[RPBE] Y₂Cu₂Ge₃ in Cmcm, (010)-oriented surface: adsorption energy of O by RPBE = -0.939 eV
[RPBE] Co2FeAl in Fm-3m, (110) surface: adsorption energy of O by RPBE = -0.45 eV
[RPBE] Sc₄As₃Se in Cmmm, (010)-oriented surface: adsorption energy of O by RPBE = 0.35 eV
[RPBE] BaRu2O6 in P-31m, (10-11) surface: adsorption energy of O by RPBE = 2.09 eV